Calculated properties

gaseous YBr2⁺ (singlet, cation of: yttrium dibromide) was studied in ωB97X-D3(BJ), where its r(Y-Br) (center to ligand) equals 2.476 Å and its Br–Y–Br angle equals 114 °.